Simulation summary

| Compound | Case | Method | Remark | Result |
|---|---|---|---|---|
| amorphous InGaZnO_x (In/Ga/Zn molar ratio 4/1/1) | O atom (bonded to 3 In and 1 Ga; 3.62 Å from the defect) at interstitial H (charge +1; as a hydroxyl; nearest metals In at 2.7 Å, Ga at 2.7 Å, In at 2.7 Å, In at 2.8 Å and In at 2.9 Å) | r2SCAN | not checked against measurements; a learned potential made the glass; without the cell's charged background, about 0.2 eV higher per unit of positive charge; with the core hole its sign may differ | O 1s BE shift (initial state only) vs. mean O BE of the defect-free film 1.07 eV; initial-state O 1s core-level binding energy shift relative to the same atom in the defect-free structure 0.32 eV |
| low-density amorphous InGaZnO₄ (5.24 g/cm³) | O atom (bonded to 1 In, 1 Ga and 1 Zn; to 2 In, 1 Ga and 1 Zn without the defect; 2.83 Å from the defect) at an O vacancy (charge +2; the missing O was bonded to 1 In, 2 Ga and 1 Zn; nearest metals Ga at 1.9 Å, Ga at 2.0 Å, Zn at 2.1 Å, In at 2.5 Å and Zn at 3.7 Å) | r2SCAN | not checked against measurements; a learned potential made the glass; includes a lasting rearrangement of the glass; without the cell's charged background, about 0.2 eV higher per unit of positive charge; with the core hole its sign may differ | O 1s BE shift (initial state only) vs. mean O BE of the defect-free film 0.12 eV; initial-state O 1s core-level binding energy shift relative to the same atom in the defect-free structure 0.14 eV |
| amorphous ternary oxide containing indium and gallium in a mole ratio of 3 to 1 | O atom (neighbours Ga at 1.86 Å (which has 4 O), In at 2.07 Å (5 O), In at 2.08 Å (5 O); 3.33 Å from the defect) at an O vacancy holding one H (charge +1; as H on metal; the missing O was bonded to 3 In and 1 Ga; nearest metals In at 2.1 Å, In at 2.4 Å, In at 2.5 Å, Ga at 3.2 Å and Ga at 3.4 Å) | r2SCAN | not checked against measurements; a learned potential made the glass; includes a lasting rearrangement of the glass; without the cell's charged background, about 0.2 eV higher per unit of positive charge; with the core hole its sign may differ | O 1s BE shift (initial state only) vs. mean O BE of the defect-free film 0.23 eV; initial-state O 1s core-level binding energy shift relative to the same atom in the defect-free structure -0.40 eV |
| amorphous InGaZnO_x (In/Ga/Zn molar ratio 1/3/6) | O atom (bonded to 2 Ga and 1 Zn; 2.95 Å from the defect) at an O vacancy holding one H (charge +1; as H on metal; the missing O was bonded to 1 In, 1 Ga and 1 Zn; nearest metals Ga at 2.0 Å, Zn at 2.3 Å, In at 2.7 Å, Zn at 3.3 Å and Zn at 3.5 Å) | r2SCAN | not checked against measurements; a learned potential made the glass; includes a lasting rearrangement of the glass; without the cell's charged background, about 0.2 eV higher per unit of positive charge; with the core hole its sign may differ | O 1s BE shift (initial state only) vs. mean O BE of the defect-free film 0.01 eV; initial-state O 1s core-level binding energy shift relative to the same atom in the defect-free structure -0.06 eV |
| amorphous In-Ga oxide (In:Ga = 1:1) | O atom (bonded to 2 In and 1 Ga; 3.91 Å from the defect) at interstitial H (charge +1; as a hydroxyl; nearest metals Ga at 2.4 Å, In at 2.7 Å, In at 2.8 Å, Ga at 3.1 Å and Ga at 3.3 Å) | r2SCAN | not checked against measurements; a learned potential made the glass; without the cell's charged background, about 0.2 eV higher per unit of positive charge; with the core hole its sign may differ | O 1s BE shift (initial state only) vs. mean O BE of the defect-free film 0.07 eV; initial-state O 1s core-level binding energy shift relative to the same atom in the defect-free structure 0.22 eV |
| amorphous In-Zn oxide (In:Zn = 5:1) | O atom (bonded to 3 In; 3.23 Å from the defect) at an O vacancy (charge +2; the missing O was bonded to 3 In; nearest metals In at 2.0 Å, In at 2.3 Å, In at 2.7 Å, In at 3.2 Å and In at 3.3 Å) | r2SCAN | not checked against measurements; a learned potential made the glass; without the cell's charged background, about 0.2 eV higher per unit of positive charge; with the core hole its sign may differ | O 1s BE shift (initial state only) vs. mean O BE of the defect-free film -0.17 eV; initial-state O 1s core-level binding energy shift relative to the same atom in the defect-free structure 0.13 eV |
| amorphous In-Ga-Zn oxide (In:Ga:Zn = 2:2:1) | O atom (bonded to 2 In and 1 Ga; 2.76 Å from the defect) at interstitial H (charge -1; as H on metal; nearest metals In at 1.9 Å, In at 2.0 Å, In at 2.8 Å, In at 3.1 Å and In at 3.4 Å) | r2SCAN | not checked against measurements; a learned potential made the glass; usually not the lowest form at this charge; without the cell's charged background, about 0.2 eV higher per unit of positive charge; with the core hole its sign may differ | O 1s BE shift (initial state only) vs. mean O BE of the defect-free film -0.20 eV; initial-state O 1s core-level binding energy shift relative to the same atom in the defect-free structure -0.16 eV |
| Al₂O₃/Ge(001) stack | model's only O atom bonded to two Ge in the amorphous Al2O3 in a stack | PBEsol on HSE06 geometries | atoms' shifts narrowly missed their lab check; one small model of the interface | O 1s ΔBE (initial state) vs. the a-Al₂O₃ interior average 0.68 eV |
| glassy In₂O₃ | O atom (bonded to 3 In; to 4 In without the defect; 2.95 Å from the defect) at interstitial H (charge -1; as H on metal; nearest metals In at 1.9 Å, In at 2.0 Å, In at 2.8 Å, In at 2.8 Å and In at 3.1 Å) | r2SCAN | not checked against measurements; a learned potential made the glass; usually not the lowest form at this charge; includes a lasting rearrangement of the glass; without the cell's charged background, about 0.2 eV higher per unit of positive charge; with the core hole its sign may differ | O 1s BE shift (initial state only) vs. mean O BE of the defect-free film -0.42 eV; initial-state O 1s core-level binding energy shift relative to the same atom in the defect-free structure -0.40 eV |
| amorphous InGaZnO_x (In/Ga/Zn molar ratio 3/2/1) | O atom (bonded to 2 In and 1 Ga; 3.06 Å from the defect) at an O vacancy holding one H (charge -1; as H on metal; the missing O was bonded to 2 In and 2 Ga; nearest metals Ga at 2.0 Å, In at 2.1 Å, In at 2.2 Å, Ga at 2.2 Å and In at 3.5 Å) | r2SCAN | not checked against measurements; a learned potential made the glass; metals trap two of the electrons, and in HSE06 such forms are almost never as stable as charge +1; without the cell's charged background, about 0.2 eV higher per unit of positive charge; with the core hole its sign may differ | O 1s BE shift (initial state only) vs. mean O BE of the defect-free film -0.16 eV; initial-state O 1s core-level binding energy shift relative to the same atom in the defect-free structure -0.05 eV |
| amorphous ternary oxide containing indium and gallium in a mole ratio of 1 to 5 | O atom (bonded to 3 Ga; 3.33 Å from the defect) at an O vacancy holding two H (charge 0; as two H on metals; the missing O was bonded to 1 In and 3 Ga; nearest metals Ga at 2.1 Å, Ga at 2.1 Å, In at 2.3 Å, Ga at 2.8 Å and In at 3.5 Å) | r2SCAN | not checked against measurements; a learned potential made the glass; with the core hole its sign may differ | O 1s BE shift (initial state only) vs. mean O BE of the defect-free film -0.06 eV; initial-state O 1s core-level binding energy shift relative to the same atom in the defect-free structure -0.03 eV |
| amorphous ternary oxide containing gallium and zinc in a mole ratio of 2 to 1 | O atom (bonded to 2 Ga and 1 Zn; 3.91 Å from the defect) at interstitial H (charge +1; as a hydroxyl; nearest metals Ga at 2.4 Å, Ga at 2.5 Å, Zn at 2.8 Å, Zn at 2.9 Å and Zn at 3.3 Å) | r2SCAN | not checked against measurements; a learned potential made the glass; includes a lasting rearrangement of the glass; without the cell's charged background, about 0.2 eV higher per unit of positive charge; with the core hole its sign may differ | O 1s BE shift (initial state only) vs. mean O BE of the defect-free film -0.40 eV; initial-state O 1s core-level binding energy shift relative to the same atom in the defect-free structure 0.00 eV |
| amorphous ternary oxide containing indium and zinc in a mole ratio of 1 to 1 | O atom (bonded to 2 In and 2 Zn; 3.60 Å from the defect) at interstitial H (charge +1; as a hydroxyl; nearest metals In at 2.5 Å, In at 2.7 Å, In at 2.7 Å, Zn at 2.8 Å and Zn at 2.9 Å) | r2SCAN | not checked against measurements; a learned potential made the glass; includes a lasting rearrangement of the glass; without the cell's charged background, about 0.2 eV higher per unit of positive charge; with the core hole its sign may differ | O 1s BE shift (initial state only) vs. mean O BE of the defect-free film -0.46 eV; initial-state O 1s core-level binding energy shift relative to the same atom in the defect-free structure -0.01 eV |
| amorphous InGaZnO_x (In/Ga/Zn molar ratio 1/3/2) | O atom (bonded to 1 In, 1 Ga and 2 Zn; to 2 Ga and 1 Zn without the defect; 3.49 Å from the defect) at an O vacancy holding one H (charge -1; as H on metal; the missing O was bonded to 1 In, 1 Ga and 1 Zn; nearest metals Zn at 1.8 Å, In at 2.3 Å, Ga at 2.8 Å, Zn at 3.2 Å and Ga at 3.5 Å) | r2SCAN | not checked against measurements; a learned potential made the glass; metals trap two of the electrons, and in HSE06 such forms are almost never as stable as charge +1; includes a lasting rearrangement of the glass; without the cell's charged background, about 0.2 eV higher per unit of positive charge; with the core hole its sign may differ | O 1s BE shift (initial state only) vs. mean O BE of the defect-free film -0.21 eV; initial-state O 1s core-level binding energy shift relative to the same atom in the defect-free structure -0.44 eV |
| amorphous Ga-Zn oxide (Ga:Zn = 1:2) | O atom (bonded to 4 Zn; 3.35 Å from the defect) at an O vacancy holding one H (charge +1; as H on metal; the missing O was bonded to 1 Ga and 3 Zn; nearest metals Ga at 1.8 Å, Zn at 1.9 Å, Zn at 2.4 Å, Zn at 3.0 Å and Zn at 3.2 Å) | r2SCAN | not checked against measurements; a learned potential made the glass; without the cell's charged background, about 0.2 eV higher per unit of positive charge; with the core hole its sign may differ | O 1s BE shift (initial state only) vs. mean O BE of the defect-free film -0.07 eV; initial-state O 1s core-level binding energy shift relative to the same atom in the defect-free structure -0.20 eV |
| amorphous InGaZnO_x (In/Ga/Zn molar ratio 2/1/1) | O atom (neighbours Ga at 1.94 Å (which has 5 O), Zn at 1.98 Å (4 O), In at 2.29 Å (5 O), In at 2.33 Å (5 O); 2.51 Å from the defect) at an O vacancy holding one H (charge +1; as H on metal; the missing O was bonded to 1 In, 1 Ga and 1 Zn; nearest metals Ga at 1.7 Å, Zn at 2.1 Å, In at 2.1 Å, In at 3.6 Å and In at 3.8 Å) | r2SCAN | not checked against measurements; a learned potential made the glass; without the cell's charged background, about 0.2 eV higher per unit of positive charge; with the core hole its sign may differ | O 1s BE shift (initial state only) vs. mean O BE of the defect-free film 0.13 eV; initial-state O 1s core-level binding energy shift relative to the same atom in the defect-free structure 0.59 eV |
| amorphous InGaZnO_x (In/Ga/Zn molar ratio 1/1/4) | O atom (bonded to 1 In, 1 Ga and 1 Zn; 2.87 Å from the defect) at interstitial H (charge -1; as a hydroxyl; nearest metals Zn at 2.2 Å, Zn at 2.3 Å, In at 2.5 Å, Zn at 2.7 Å and Zn at 2.9 Å) | r2SCAN | not checked against measurements; a learned potential made the glass; metals trap two of the electrons, and in HSE06 such forms are almost never as stable as charge +1; includes a lasting rearrangement of the glass; without the cell's charged background, about 0.2 eV higher per unit of positive charge; with the core hole its sign may differ | O 1s BE shift (initial state only) vs. mean O BE of the defect-free film -0.57 eV; initial-state O 1s core-level binding energy shift relative to the same atom in the defect-free structure -0.12 eV |
| amorphous ternary oxide containing indium and zinc in a mole ratio of 1 to 3 | O atom (bonded to 2 In and 2 Zn; 3.41 Å from the defect) at an O vacancy (charge +2; the missing O was bonded to 4 In; nearest metals In at 2.2 Å, In at 2.5 Å, In at 2.6 Å, In at 2.6 Å and Zn at 2.9 Å) | r2SCAN | not checked against measurements; a learned potential made the glass; without the cell's charged background, about 0.2 eV higher per unit of positive charge; with the core hole its sign may differ | O 1s BE shift (initial state only) vs. mean O BE of the defect-free film 0.76 eV; initial-state O 1s core-level binding energy shift relative to the same atom in the defect-free structure 0.27 eV |
| amorphous InGaZnO_x (In/Ga/Zn molar ratio 4/2/3) | O atom (of a hydroxyl; neighbours In at 2.08 Å (which has 6 O), In at 2.20 Å (5 O); H at 0.971 Å; 0.97 Å from the defect) at interstitial H (charge +1; as a hydroxyl; nearest metals Ga at 2.4 Å, Zn at 2.5 Å, In at 2.5 Å, Zn at 2.7 Å and In at 2.7 Å) | r2SCAN | not checked against measurements; a learned potential made the glass; without the cell's charged background, about 0.2 eV higher per unit of positive charge; with the core hole its sign may differ | O 1s BE shift (initial state only) vs. mean O BE of the defect-free film 0.78 eV; initial-state O 1s core-level binding energy shift relative to the same atom in the defect-free structure 1.17 eV |
| amorphous InGaZnO_x (In/Ga/Zn molar ratio 5/1/3) | O atom (bonded to 1 In and 2 Ga; 3.64 Å from the defect) at an O vacancy holding one H (charge -1; as H on metal; the missing O was bonded to 2 In, 1 Ga and 1 Zn; nearest metals In at 1.8 Å, In at 1.9 Å, In at 2.7 Å, In at 3.3 Å and Ga at 3.6 Å) | r2SCAN | not checked against measurements; a learned potential made the glass; it may ionize in a larger cell; metals trap two of the electrons, and in HSE06 such forms are almost never as stable as charge +1; without the cell's charged background, about 0.2 eV higher per unit of positive charge; with the core hole its sign may differ | O 1s BE shift (initial state only) vs. mean O BE of the defect-free film -0.01 eV; initial-state O 1s core-level binding energy shift relative to the same atom in the defect-free structure -0.59 eV |
| amorphous InGaZnO_x (In/Ga/Zn molar ratio 3/1/1) | O atom (bonded to 2 In and 1 Zn; 3.79 Å from the defect) at an O vacancy (charge +2; the missing O was bonded to 2 In and 1 Zn; nearest metals In at 2.6 Å, In at 2.6 Å, Zn at 2.9 Å, Ga at 3.1 Å and In at 3.5 Å) | r2SCAN | not checked against measurements; a learned potential made the glass; includes a lasting rearrangement of the glass; without the cell's charged background, about 0.2 eV higher per unit of positive charge; with the core hole its sign may differ | O 1s BE shift (initial state only) vs. mean O BE of the defect-free film -0.33 eV; initial-state O 1s core-level binding energy shift relative to the same atom in the defect-free structure 0.04 eV |